Calculated properties

Calculations on the v_{O}× defect (site 4 of 6) in Bi₄V₂O₁₁ (space group No. 2) (34-atom cell, chemical potentials of the pure elements) with r²SCAN+D3(BJ) (remark: doubtful: it includes the strain energy of another functional's geometry) yield a formation energy E_f of 5.55 eV.

With DFT-HSE06, we obtain for the V_{Hg}× defect (site 1 of 2) in Cd₂HgTe₃ (space group No. 156) (36-atom cell, chemical potentials of the pure elements) (remark: doubtful: it includes the strain energy of another functional's geometry) a formation energy E_f of 2.66 eV.

Calculations on Fe substituting for V in Mg2VRh5B2 (space group P4/mbm) (1 in 4) with PET-OMat-S (machine-learned potential) yield a substitution energy E_sub of 0.27 eV.

With DFT-r2SCAN, we obtain for the Ti_{Zr}× defect in ZrTiZn₄ (space group No. 216) (calculated in a cell of 24 atoms) an average outward displacement of the defect's nearest neighbors of -0.025 Å and a largest displacement of a host atom of 0.038 Å.

Calculations on BaPtZnIn (space group R3m) with vdW-DF-cx yield a calculated Eg of 0.00 eV.

Calculations on Hf3TaPt4Si4 (space group Pm) with DFT-PBEsol yield an electronic density of states near the Fermi level (within about 0.4 eV) of 0.379 states/eV per atom and an enthalpy of mixing ΔH_mix from the Pnma end members HfPtSi and TaPtSi of 3.487 meV/atom.

With DFT-HSE06, we obtain for the Pd_{Pb} defect (6-fold site) in tetragonal red lead (1/12 substitution) (remark: doubtful: two programs disagree under PBEsol) a substitution energy E_sub of 1.57 eV.

With HSEsol, we obtain for Ta₃Nb₃As₂P₄ (space group No. 44) an electronic density of states near the Fermi level (within about 0.4 eV) of 0.132 states/eV per atom.

Calculations on the (100) surface of Ti4VGa3 (space group I4/mcm) (10.0 Å film) with DFT-r2SCAN (remark: doubtful) yield a vacuum work function of 3.98 eV.

With DFT-r2SCAN, we obtain for Mg₈Rh₂Au(001) (space group No. 12) (12.4 Å thin film) a vacuum work function of 3.08 eV.

Calculations on Tl₂SeI₄(101) (space group No. 139) (5.9 Å thin film) with HISS yield a conduction band minimum below the vacuum level of 3.57 eV.

With DFT-PBEsol, we obtain for MgYNi₂Si₂ (space group No. 164) an electronic density of states near the Fermi level (within about 0.2 eV) of 0.522 states/eV per atom, an arithmetic mean of the Voigt and Reuss shear moduli of 68.27 GPa, a polycrystalline Young's modulus (Hill) of 172.5 GPa, a second-order elastic constant C11 of 246.4 GPa, a second-order elastic constant C12 of 85.52 GPa and a second-order elastic constant C13 of 67.61 GPa.